Relaxed structures from a DFT study of a regular Si-O bond near the interface of SiO2 on the polar faces of 4H-SiC (model 3)

They can include metastable forms and reference structures, such as a clean host or a free molecule. Learned potentials proposed many of the starting structures, and made any amorphous part.

A reaction's end (C91H11NO62Si119), relaxed in r2SCAN:
284
Lattice="11.0972 0 0 -0.4268 11.089 0 -0.2774 0.1456 26.3739" pbc="T T T"
C 4.124 4.493 0.586
C 3.272 7.482 0.579
C 0.038 0.052 0.735
C 8.032 0.786 0.661
C 5.032 1.525 0.688
C 1.96 2.183 0.74
C 10.132 3.011 0.717
C 7.139 3.763 0.664
C 1.156 5.219 0.732
C 6.314 6.708 0.746
C 5.508 9.643 0.665
C 9.3 5.967 0.779
C 0.334 8.173 0.78
C 8.51 8.98 0.809
C 2.416 10.409 0.828
Si 3.718 2.751 1.223
Si 9.773 1.262 1.263
Si 6.74 2.026 1.299
Si 0.728 3.496 1.325
Si 8.853 4.242 1.31
Si 5.852 4.979 1.29
Si 2.868 5.737 1.253
Si 8.031 7.202 1.333
Si 5.013 7.939 1.289
Si 4.19 10.884 1.272
Si -0.102 6.456 1.356
Si 2.03 8.657 1.364
Si 10.23 9.445 1.395
Si 7.174 10.182 1.358
Si 1.626 0.543 1.608
C 9.735 1.276 3.19
C 6.734 2.022 3.189
C 3.729 2.76 3.154
C 0.753 3.498 3.219
C 8.861 4.236 3.205
C 5.865 4.979 3.182
C 2.891 5.729 3.166
C -0.091 6.459 3.24
C 8.022 7.215 3.219
C 5.015 7.94 3.187
C 7.17 10.163 3.231
C 4.175 10.888 3.188
C 2.045 8.666 3.25
C 10.181 9.426 3.273
C 1.62 0.543 3.398
Si 6.307 0.298 3.841
Si 8.446 2.509 3.829
Si 5.444 3.255 3.811
Si 2.466 4 3.819
Si 7.583 5.474 3.828
Si 4.591 6.215 3.821
Si 6.73 8.433 3.839
Si 3.35 1.048 3.876
Si 0.317 1.792 3.898
Si 10.572 4.735 3.851
Si 1.618 6.943 3.861
Si 9.732 7.696 3.87
Si 3.749 9.169 3.851
Si 0.773 9.886 3.935
Si 8.885 10.653 3.865
C 6.311 0.296 5.736
C 8.448 2.512 5.729
C 5.454 3.256 5.713
C 2.474 3.999 5.724
C 10.584 4.739 5.747
C 7.59 5.475 5.726
C 4.6 6.218 5.72
C 6.734 8.431 5.734
C 3.751 9.174 5.747
C 3.339 1.045 5.764
C 0.331 1.788 5.779
C 1.623 6.952 5.754
C 9.73 7.697 5.761
C 0.77 9.902 5.809
C 8.879 10.65 5.76
Si 6.737 2.023 6.349
Si 5.879 4.984 6.343
Si 1.622 0.553 6.402
Si 9.725 1.287 6.383
Si 3.754 2.772 6.365
Si 0.77 3.514 6.38
Si 8.876 4.243 6.354
Si 2.901 5.721 6.367
Si -0.084 6.466 6.381
Si 8.019 7.201 6.362
Si 5.029 7.94 6.364
Si 2.052 8.672 6.402
Si 10.153 9.417 6.408
Si 7.167 10.153 6.37
Si 4.182 10.894 6.379
C 6.74 2.02 8.235
C 3.751 2.769 8.249
C 8.888 4.247 8.239
C 5.88 4.986 8.23
C 8.027 7.205 8.245
C 1.619 0.554 8.298
C 9.734 1.286 8.261
C 0.779 3.514 8.27
C 2.901 5.726 8.256
C -0.077 6.476 8.27
C 5.031 7.942 8.252
C 2.049 8.681 8.29
C 10.157 9.423 8.3
C 7.171 10.149 8.262
C 4.175 10.893 8.262
Si 7.173 3.755 8.84
Si -0.095 0.062 8.936
Si 8.033 0.789 8.877
Si 5.025 1.532 8.873
Si 2.056 2.282 8.921
Si 10.167 3.006 8.885
Si 4.172 4.487 8.882
Si 1.197 5.241 8.904
Si 9.313 5.98 8.877
Si 6.322 6.714 8.865
Si 3.327 7.447 8.902
Si 0.344 8.198 8.938
Si 8.453 8.918 8.917
Si 5.458 9.668 8.892
Si 2.472 10.406 8.924
C 7.18 3.759 10.707
C 6.329 6.719 10.744
C -0.102 0.069 10.85
C 8.041 0.784 10.758
C 5.025 1.526 10.754
C 2.063 2.285 10.83
C 10.178 3.003 10.772
C 4.165 4.483 10.774
C 1.198 5.25 10.798
C 9.329 5.986 10.762
C 3.328 7.452 10.796
C 8.46 8.909 10.828
C 5.456 9.671 10.785
C 2.466 10.411 10.828
C 0.35 8.212 10.856
Si 6.747 2.026 11.297
Si 8.899 4.252 11.323
Si 5.887 4.989 11.313
Si 0.775 3.528 11.428
Si 2.902 5.731 11.43
Si -0.074 6.478 11.45
Si 8.033 7.162 11.434
Si 5.043 7.936 11.386
Si 7.174 10.154 11.399
Si 4.175 10.904 11.43
Si 1.611 0.564 11.46
Si 9.709 1.311 11.472
Si 3.79 2.756 11.457
Si 2.071 8.687 11.48
Si 10.152 9.436 11.501
C 6.747 2.006 13.109
C 8.932 4.264 13.148
C 5.869 4.998 13.135
C 1.592 0.577 13.349
C 0.785 3.556 13.317
C 2.912 5.741 13.337
C 5.056 7.915 13.257
C 7.162 10.142 13.274
C 9.682 1.341 13.449
C 3.833 2.738 13.401
C -0.058 6.487 13.361
C 8.035 7.119 13.362
C 2.1 8.695 13.415
C 10.146 9.453 13.446
C 4.176 10.905 13.35
Si 6.332 0.352 13.797
Si 6.763 8.38 13.846
Si 8.307 2.671 13.889
Si 5.661 3.304 13.89
Si 2.543 3.996 13.935
Si 10.553 4.762 13.894
Si 7.553 5.277 13.889
Si 4.656 6.182 13.853
Si 3.3 1.026 14.003
Si 0.327 1.862 13.954
Si 1.648 6.969 14.007
Si 9.724 7.682 14.002
Si 3.866 9.161 13.984
Si 0.796 9.935 14.003
Si 8.806 10.682 14.018
C 7.175 3.746 15.122
O 6.455 0.576 15.415
O 10.255 4.822 15.527
O 4.854 6.089 15.477
H 9.72 7.656 15.484
O 6.735 8.301 15.472
O 0.392 2.116 15.56
N 2.82 3.958 15.606
O 4.232 9.128 15.623
O 0.972 9.966 15.647
O 3.065 0.897 15.659
O 1.648 7.012 15.674
O 8.482 10.698 15.656
H 3.064 3.074 16.027
H 7.17 3.74 16.208
H 2.228 4.453 16.243
Si 5.578 8.76 16.509
Si 7.127 11.119 16.471
Si 1.682 11.046 16.63
Si 10.419 4.745 17.125
Si 4.723 6.103 17.075
Si 0.564 2.203 17.169
Si 1.763 6.621 17.239
O 6.315 9.974 17.299
O 0.867 0.642 17.475
O 7.932 1.222 17.476
O 0.778 5.362 17.517
O 5.294 7.554 17.545
O 10.417 3.183 17.605
O 3.207 6.02 17.592
O 5.483 4.869 17.774
O 2.648 10.493 17.796
O 1.867 2.838 17.916
O 9.38 5.671 17.952
H 1.845 3.777 18.125
O 1.502 7.753 18.348
Si 7.602 1.699 18.962
O 7.027 3.211 19.003
Si 5.679 4.094 19.179
Si 2.545 10.491 19.412
Si 9.551 6.273 19.464
O 4.438 3.128 19.564
O 10.364 7.681 19.578
O 6.525 0.708 19.677
O 8.986 1.636 19.803
Si 0.801 8.188 19.755
O 3.813 9.574 19.866
O 1.142 9.774 19.864
O 8.07 6.57 19.992
O 3.041 0.892 20.057
O 10.357 5.121 20.301
O 5.86 5.189 20.355
O 5.837 7.846 20.538
Si 3.815 2.16 20.717
Si 6.686 6.502 20.806
Si 4.742 8.933 21.025
O 1.325 7.553 21.161
Si 6.257 0.613 21.285
Si 9.033 1.691 21.412
O 5.001 1.556 21.648
O 2.888 3.049 21.696
O 5.545 10.168 21.719
Si 10.338 4.496 21.798
O 9.411 3.18 21.876
O 10.108 0.647 22.001
O 7.579 1.233 21.989
O 3.759 8.165 22.042
O 2.823 5.697 22.086
Si 2.448 7.263 22.296
O 0.692 4.183 22.411
O 7.053 6.333 22.379
Si 2.3 4.252 22.597
O 9.625 5.601 22.714
O 8.737 9.624 23.252
Si 8.239 5.98 23.412
Si 9.495 11.046 23.443
O 1.995 7.583 23.858
O -0.13 11.016 24.107
O 2.724 4.166 24.176
O 8.636 7.262 24.293
Si 8.046 8.731 24.413
O 9.022 0.825 24.458
O 7.816 4.868 24.478
O 6.439 8.614 24.508
O 5.3 4.16 24.59
O 7.12 2.415 24.656
O 4.065 6.404 24.741
O 3.948 9.108 24.677
O 5.953 11.096 24.655
Si 3.156 7.728 25.043
Si 3.921 4.819 25.088
Si 7.585 0.983 25.184
Si 6.77 3.872 25.185
Si 5.375 9.669 25.183
Si 0.823 0.39 25.554
O 1.364 1.965 25.692
O 8.539 9.424 25.78
O 1.747 10.546 25.776
H 4.763 1.653 25.962
H 9.888 3.181 25.992
H 0.825 5.359 26.007
H 6.055 6.854 26.024
H 9.057 6.127 26.064
H 0.057 8.331 26.056

A reaction's end (C91H11NO62Si119), relaxed in r2SCAN:
284
Lattice="11.0972 0 0 -0.4268 11.089 0 -0.2774 0.1456 26.3739" pbc="T T T"
C 4.124 4.499 0.596
C 3.274 7.487 0.573
C 0.04 0.054 0.736
C 8.033 0.791 0.662
C 5.03 1.528 0.688
C 1.961 2.186 0.741
C 10.131 3.013 0.716
C 7.135 3.767 0.666
C 1.155 5.222 0.732
C 6.314 6.711 0.747
C 5.509 9.648 0.663
C 9.299 5.968 0.779
C 0.334 8.174 0.778
C 8.51 8.986 0.809
C 2.417 10.412 0.83
Si 3.718 2.754 1.222
Si 9.773 1.264 1.262
Si 6.739 2.03 1.298
Si 0.727 3.499 1.322
Si 8.849 4.244 1.307
Si 5.851 4.984 1.292
Si 2.867 5.742 1.252
Si 8.03 7.205 1.329
Si 5.013 7.943 1.284
Si 4.191 10.886 1.269
Si -0.104 6.457 1.354
Si 2.031 8.658 1.359
Si 10.23 9.447 1.393
Si 7.174 10.186 1.357
Si 1.626 0.545 1.608
C 9.732 1.275 3.19
C 6.73 2.021 3.189
C 3.725 2.76 3.154
C 0.749 3.498 3.218
C 8.857 4.236 3.204
C 5.862 4.98 3.184
C 2.887 5.73 3.167
C -0.095 6.459 3.24
C 8.019 7.216 3.218
C 5.012 7.941 3.185
C 2.041 8.665 3.249
C 7.167 10.163 3.23
C 4.172 10.888 3.187
C 10.178 9.425 3.272
C 1.617 0.543 3.399
Si 6.304 0.298 3.838
Si 8.442 2.509 3.826
Si 5.44 3.255 3.808
Si 2.461 4 3.816
Si 10.568 4.735 3.849
Si 7.58 5.474 3.826
Si 4.587 6.215 3.82
Si 6.726 8.431 3.836
Si 3.745 9.167 3.848
Si 3.347 1.047 3.873
Si 0.314 1.792 3.895
Si 1.613 6.943 3.859
Si 9.728 7.695 3.867
Si 0.769 9.885 3.932
Si 8.882 10.652 3.862
C 6.305 0.292 5.734
C 8.442 2.51 5.728
C 5.448 3.253 5.712
C 2.467 3.997 5.723
C 10.576 4.736 5.746
C 7.584 5.472 5.726
C 4.592 6.215 5.721
C 6.727 8.426 5.733
C 3.744 9.17 5.745
C 3.333 1.042 5.762
C 0.325 1.785 5.777
C 1.615 6.948 5.755
C 9.723 7.692 5.761
C 0.764 9.898 5.807
C 8.872 10.646 5.758
Si 6.73 2.02 6.343
Si 5.873 4.981 6.341
Si 1.615 0.549 6.396
Si 9.718 1.283 6.378
Si 3.747 2.769 6.36
Si 0.762 3.511 6.376
Si 8.869 4.24 6.352
Si 2.892 5.718 6.365
Si -0.092 6.461 6.381
Si 8.012 7.197 6.361
Si 5.021 7.935 6.362
Si 2.044 8.667 6.399
Si 10.146 9.412 6.404
Si 7.16 10.147 6.365
Si 4.176 10.889 6.373
C 6.73 2.016 8.229
C 3.741 2.765 8.244
C 8.879 4.243 8.239
C 5.873 4.981 8.23
C 8.019 7.198 8.248
C 1.609 0.548 8.291
C 9.723 1.279 8.257
C 0.768 3.508 8.268
C 2.89 5.72 8.258
C -0.086 6.469 8.274
C 5.019 7.933 8.253
C 2.038 8.672 8.289
C 10.147 9.414 8.298
C 7.16 10.138 8.257
C 4.167 10.885 8.256
Si 7.165 3.75 8.839
Si 10.992 0.052 8.926
Si 8.017 0.779 8.863
Si 5.015 1.525 8.861
Si 2.045 2.276 8.91
Si 10.156 3.001 8.88
Si 4.164 4.483 8.876
Si 1.185 5.233 8.906
Si 9.304 5.974 8.882
Si 6.313 6.708 8.866
Si 3.315 7.44 8.905
Si 0.333 8.189 8.94
Si 8.444 8.911 8.917
Si 5.447 9.658 8.888
Si 2.463 10.398 8.912
C 8.016 0.767 10.739
C 5.012 1.517 10.742
C 7.173 3.752 10.709
C 6.319 6.713 10.747
C 2.052 2.276 10.82
C 10.163 2.991 10.769
C 4.158 4.479 10.77
C 1.184 5.236 10.808
C 9.319 5.978 10.771
C 3.309 7.442 10.806
C 8.449 8.9 10.832
C 5.439 9.657 10.784
C 2.455 10.4 10.812
C 10.555 11.145 10.836
C 0.336 8.2 10.863
Si 6.734 2.014 11.285
Si 8.894 4.245 11.334
Si 5.881 4.983 11.312
Si 1.601 0.548 11.434
Si 9.679 1.291 11.438
Si 3.782 2.75 11.431
Si 0.759 3.51 11.422
Si 2.89 5.718 11.43
Si 8.024 7.155 11.441
Si 5.026 7.922 11.389
Si 7.156 10.14 11.395
Si 4.159 10.894 11.416
Si -0.085 6.467 11.469
Si 2.051 8.686 11.483
Si 10.141 9.427 11.508
C 6.732 1.991 13.096
C 5.865 4.992 13.136
C 8.934 4.254 13.162
C 1.582 0.564 13.312
C 0.763 3.517 13.331
C 5.031 7.9 13.267
C 7.134 10.121 13.273
C 4.154 10.9 13.335
C 9.633 1.31 13.373
C 3.82 2.741 13.377
C 2.898 5.719 13.355
C -0.063 6.472 13.386
C 8.024 7.11 13.372
C 2.077 8.704 13.418
C 10.134 9.447 13.463
Si 6.309 0.339 13.788
Si 0.267 1.795 13.877
Si 8.297 2.654 13.875
Si 5.667 3.293 13.877
Si 2.501 3.967 13.865
Si 7.552 5.264 13.898
Si 4.648 6.167 13.861
Si 6.742 8.361 13.854
Si 3.283 1.027 13.966
Si 10.55 4.744 13.956
Si 1.641 6.981 14.025
Si 9.715 7.67 14.024
Si 3.839 9.159 13.978
Si 0.78 9.953 14.031
Si 8.776 10.668 14.007
C 7.164 3.723 15.12
O 6.408 0.557 15.404
O 0.186 1.825 15.479
O 4.784 5.984 15.5
H 9.704 7.643 15.505
O 6.679 8.255 15.48
O 3.058 1.013 15.633
N 2.738 3.845 15.649
O 10.354 4.736 15.569
O 4.198 9.144 15.611
O 8.44 10.704 15.643
O 1.753 7.099 15.664
O 0.948 10.11 15.68
H 3.181 2.949 15.865
H 3.375 4.576 15.938
H 7.2 3.707 16.205
H 1.906 3.86 16.391
Si 5.527 8.762 16.504
Si 7.08 11.109 16.466
Si 2.106 0.109 16.657
Si 0.159 2.204 17.046
Si 4.676 6.108 17.119
Si 10.559 4.575 17.221
O 0.971 3.588 17.343
Si 1.752 6.723 17.254
O 6.28 9.955 17.291
O 7.854 1.19 17.481
O 9.876 2.955 17.452
O 3.135 5.911 17.523
O 5.195 7.574 17.546
O 0.999 0.917 17.582
O 0.465 5.88 17.554
O 5.46 4.883 17.799
O 2.665 10.613 17.789
O 9.346 5.377 18.069
O 1.768 7.888 18.379
Si 7.601 1.707 18.964
O 7.027 3.215 19.01
Si 5.712 4.126 19.213
Si 9.644 6.23 19.416
O 10.479 7.652 19.445
Si 2.562 10.546 19.412
O 4.457 3.187 19.628
O 6.515 0.729 19.697
Si 0.879 8.226 19.71
O 8.982 1.597 19.803
O 1.152 9.835 19.847
O 3.831 9.627 19.871
O 8.187 6.647 19.997
O 3.063 0.952 20.057
O 5.953 5.25 20.343
O 10.462 5.181 20.382
O 5.9 7.899 20.487
Si 3.84 2.192 20.764
Si 6.785 6.572 20.772
Si 4.774 8.947 21.004
O 1.358 7.619 21.149
Si 6.268 0.621 21.305
Si 9.039 1.697 21.407
O 5.017 1.566 21.688
O 5.556 10.176 21.736
O 2.905 3.053 21.754
O 9.4 3.196 21.84
Si 10.356 4.497 21.834
O 10.128 0.671 22.008
O 7.595 1.233 22.007
O 3.815 8.128 22.008
O 2.785 5.696 22.089
Si 2.469 7.277 22.274
O 7.11 6.414 22.359
O 0.683 4.128 22.48
Si 2.285 4.255 22.63
O 9.642 5.566 22.792
O 8.741 9.642 23.25
Si 8.25 6.012 23.422
Si 9.507 11.06 23.441
O 2.026 7.603 23.84
O -0.119 11.015 24.107
O 2.704 4.192 24.212
O 8.668 7.285 24.311
Si 8.061 8.748 24.415
O 9.041 0.831 24.47
O 7.748 4.932 24.489
O 6.454 8.626 24.514
O 5.274 4.117 24.604
O 7.161 2.439 24.656
O 4.087 6.407 24.748
O 3.964 9.116 24.672
O 5.962 11.113 24.658
Si 3.174 7.734 25.032
Si 3.919 4.824 25.1
Si 7.599 0.997 25.182
Si 6.758 3.882 25.186
Si 5.387 9.682 25.179
Si 0.827 0.391 25.553
O 1.367 1.966 25.694
O 8.544 9.445 25.785
O 1.751 10.548 25.779
H 4.761 1.656 25.962
H 9.887 3.182 25.991
H 0.824 5.361 26.007
H 6.056 6.854 26.025
H 9.056 6.129 26.064
H 0.055 8.331 26.054

A reaction's end (C91H11NO62Si119), relaxed in r2SCAN:
284
Lattice="11.0972 0 0 -0.4268 11.089 0 -0.2774 0.1456 26.3739" pbc="T T T"
C 4.119 4.493 0.613
C 3.27 7.477 0.578
C 0.035 0.046 0.741
C 8.028 0.782 0.659
C 5.024 1.52 0.691
C 1.954 2.178 0.742
C 10.125 3.007 0.715
C 7.125 3.756 0.666
C 1.15 5.216 0.736
C 5.502 9.64 0.665
C 9.292 5.963 0.775
C 6.309 6.703 0.753
C 0.33 8.168 0.781
C 8.506 8.972 0.807
C 2.413 10.404 0.837
Si 3.711 2.747 1.228
Si 9.768 1.258 1.261
Si 6.733 2.021 1.298
Si 0.721 3.493 1.323
Si 8.842 4.237 1.303
Si 5.846 4.976 1.299
Si 2.86 5.736 1.26
Si 8.025 7.197 1.334
Si 5.008 7.935 1.288
Si 4.186 10.879 1.274
Si -0.11 6.451 1.353
Si 2.026 8.651 1.363
Si 10.225 9.439 1.395
Si 7.17 10.177 1.353
Si 1.621 0.538 1.612
C 9.726 1.272 3.189
C 6.724 2.016 3.19
C 3.719 2.755 3.159
C 0.743 3.494 3.219
C 8.851 4.232 3.202
C 5.856 4.976 3.189
C 2.88 5.727 3.173
C -0.102 6.455 3.24
C 8.013 7.211 3.221
C 5.006 7.936 3.188
C 7.163 10.157 3.228
C 4.166 10.883 3.191
C 2.036 8.66 3.252
C 10.173 9.42 3.274
C 1.611 0.539 3.402
Si 6.299 0.293 3.838
Si 8.437 2.505 3.825
Si 5.434 3.251 3.81
Si 2.455 3.997 3.819
Si 10.561 4.732 3.848
Si 7.574 5.47 3.828
Si 4.58 6.211 3.823
Si 6.72 8.427 3.837
Si 3.341 1.043 3.877
Si 0.308 1.789 3.896
Si 1.606 6.939 3.862
Si 9.723 7.691 3.869
Si 3.74 9.164 3.851
Si 0.764 9.881 3.935
Si 8.876 10.648 3.861
C 6.3 0.291 5.734
C 8.435 2.509 5.727
C 5.441 3.253 5.713
C 2.46 3.997 5.726
C 10.57 4.736 5.746
C 7.576 5.472 5.727
C 4.585 6.213 5.722
C 6.72 8.424 5.734
C 3.738 9.17 5.749
C 3.328 1.042 5.765
C 0.319 1.785 5.778
C 1.609 6.947 5.757
C 9.718 7.691 5.762
C 0.759 9.897 5.811
C 8.867 10.644 5.756
Si 6.723 2.019 6.342
Si 8.862 4.24 6.35
Si 5.864 4.981 6.342
Si 1.609 0.55 6.397
Si 9.711 1.282 6.376
Si 3.74 2.771 6.362
Si 0.756 3.511 6.378
Si 2.885 5.718 6.369
Si -0.097 6.461 6.382
Si 8.006 7.197 6.361
Si 5.013 7.933 6.364
Si 2.039 8.666 6.403
Si 10.142 9.412 6.405
Si 7.155 10.145 6.363
Si 4.171 10.891 6.376
C 6.721 2.018 8.227
C 3.733 2.771 8.246
C 8.871 4.247 8.234
C 5.862 4.984 8.231
C 8.013 7.201 8.247
C 1.604 0.552 8.293
C 9.716 1.279 8.254
C 0.761 3.512 8.27
C 2.882 5.722 8.262
C -0.091 6.473 8.275
C 5.009 7.932 8.256
C 2.035 8.673 8.295
C 10.144 9.418 8.298
C 7.156 10.139 8.253
C 4.162 10.89 8.26
Si 7.155 3.753 8.831
Si 10.988 0.056 8.926
Si 8.008 0.781 8.857
Si 5.003 1.536 8.866
Si 2.04 2.281 8.915
Si 10.146 3.003 8.871
Si 4.152 4.488 8.884
Si 1.18 5.238 8.911
Si 9.298 5.979 8.878
Si 6.307 6.712 8.865
Si 3.306 7.437 8.919
Si 0.329 8.194 8.942
Si 8.442 8.914 8.916
Si 5.444 9.656 8.88
Si 2.457 10.401 8.912
C 8.001 0.772 10.731
C 7.16 3.759 10.696
C 6.316 6.718 10.745
C 10.982 0.066 10.839
C 4.994 1.538 10.751
C 2.043 2.289 10.826
C 10.148 2.995 10.752
C 4.144 4.49 10.781
C 1.175 5.243 10.814
C 9.316 5.987 10.766
C 3.298 7.434 10.832
C 8.453 8.907 10.834
C 5.442 9.653 10.766
C 2.454 10.407 10.809
C 0.334 8.211 10.864
Si 6.721 2.026 11.278
Si 8.88 4.25 11.308
Si 5.872 4.989 11.306
Si 1.605 0.559 11.438
Si 9.665 1.295 11.422
Si 0.739 3.517 11.413
Si 8.021 7.163 11.438
Si 5.022 7.923 11.39
Si 7.152 10.142 11.386
Si 4.171 10.896 11.386
Si 3.759 2.78 11.464
Si 2.872 5.704 11.478
Si -0.087 6.481 11.465
Si 2.047 8.698 11.491
Si 10.147 9.439 11.514
C 6.717 2.011 13.089
C 8.908 4.264 13.131
C 5.855 4.999 13.124
C 1.605 0.591 13.323
C 9.612 1.307 13.348
C 0.709 3.523 13.297
C 5.027 7.895 13.265
C 7.139 10.122 13.263
C 4.191 10.896 13.269
C 2.868 5.682 13.444
C -0.062 6.494 13.387
C 8.024 7.121 13.371
C 2.079 8.728 13.429
C 3.791 2.786 13.453
C 10.153 9.467 13.481
Si 6.324 0.348 13.767
Si 0.238 1.798 13.839
Si 3.357 1.027 13.917
Si 8.287 2.664 13.855
Si 5.648 3.313 13.881
Si 10.514 4.767 13.89
Si 7.537 5.277 13.877
Si 4.635 6.156 13.873
Si 6.736 8.367 13.851
Si 2.388 3.919 14.046
Si 1.652 7.002 14.043
Si 9.715 7.69 14.023
Si 3.851 9.177 13.956
Si 8.778 10.671 13.998
Si 0.804 9.995 14.071
C 7.172 3.741 15.108
O 6.454 0.589 15.385
O 3.416 0.835 15.543
O 0.087 1.85 15.454
O 10.213 4.825 15.52
O 4.876 5.985 15.482
H 9.702 7.658 15.506
O 6.692 8.289 15.478
O 4.214 9.191 15.586
O 8.461 10.696 15.635
O 2.056 3.619 15.686
O 1.78 7.195 15.68
O 1.009 10.237 15.723
H 7.216 3.777 16.192
Si 0.997 2.636 16.523
Si 5.529 8.792 16.492
Si 7.118 11.126 16.453
Si 2.395 0.154 16.604
H 5.6 2.484 16.704
Si 10.515 4.875 17.109
Si 4.739 6.095 17.088
H 4.109 2.844 17.242
Si 1.884 6.733 17.231
O 1.711 1.448 17.341
O 6.282 9.995 17.279
O 7.896 1.227 17.466
N 5.027 2.528 17.542
O -0.019 3.408 17.512
O 0.621 5.831 17.499
O 3.202 5.848 17.477
O 5.158 7.606 17.512
O 5.605 4.979 17.813
O 2.739 10.551 17.833
H 4.894 1.57 17.855
O 9.331 5.495 18.02
O 1.843 7.836 18.411
Si 7.629 1.647 18.991
O 7.12 3.167 19.114
Si 5.689 3.964 19.105
O 10.526 7.619 19.427
Si 9.626 6.249 19.457
Si 2.592 10.513 19.456
O 6.52 0.67 19.691
Si 0.928 8.186 19.719
O 9.033 1.497 19.78
O 1.167 9.801 19.842
O 4.422 3.241 19.864
O 3.838 9.585 19.929
O 8.186 6.657 20.026
O 3.088 0.918 20.096
O 5.996 5.129 20.265
O 10.43 5.142 20.351
O 5.863 7.795 20.45
Si 6.741 6.457 20.733
Si 3.84 2.143 20.886
Si 4.799 8.866 21.021
O 1.391 7.573 21.156
Si 6.291 0.54 21.311
Si 9.074 1.631 21.385
O 5.029 1.444 21.744
O 5.627 10.082 21.729
O 9.416 3.139 21.797
Si 10.336 4.459 21.813
O 2.873 2.921 21.919
O 10.161 0.627 22.015
O 7.627 1.168 21.98
O 3.841 8.063 22.041
O 2.795 5.626 22.104
O 7.05 6.336 22.334
Si 2.493 7.212 22.29
O 0.664 4.126 22.473
Si 2.264 4.206 22.681
O 9.588 5.514 22.755
O 8.733 9.622 23.251
Si 8.2 5.973 23.393
Si 9.508 11.03 23.451
O 2.031 7.555 23.847
O -0.122 10.982 24.122
O 2.652 4.205 24.271
O 8.639 7.254 24.261
Si 8.05 8.719 24.408
O 9.038 0.814 24.468
O 7.715 4.919 24.493
O 6.444 8.608 24.523
O 5.24 4.074 24.615
O 7.155 2.424 24.651
O 3.955 9.102 24.675
O 5.959 11.096 24.655
O 4.1 6.391 24.763
Si 3.176 7.713 25.038
Si 3.904 4.812 25.123
Si 7.595 0.983 25.178
Si 6.734 3.86 25.186
Si 5.379 9.669 25.182
Si 0.825 0.378 25.561
O 1.362 1.954 25.696
O 8.552 9.402 25.78
O 1.751 10.538 25.786
H 4.751 1.648 25.965
H 9.882 3.175 25.991
H 0.824 5.356 26.01
H 6.052 6.844 26.032
H 9.046 6.127 26.059
H 0.052 8.326 26.056
